## Sr2NiO4 [Pbam], (001) surface, no spin
r2SCAN results
remark: perhaps lowered by a distortion
surface energy: 0.8 J/m2

## CsRb2MoO5 [I4/mcm]
r2SCAN+U results
bulk modulus: 25 GPa

## Ti2IrO6 [P42/mnm]
r2SCAN results
density: 6.71 g/cm³
energy above competing phases: 84 meV/atom
cohesive energy: 6.18 eV/atom
states at Fermi level: 0.24 per eV per atom

## CuAsTe [Pnma]
r2SCAN results
density: 5.96 g/cm³
energy above competing phases: -5 meV/atom
cohesive energy: 3.08 eV/atom
states at Fermi level: 0.18 per eV per atom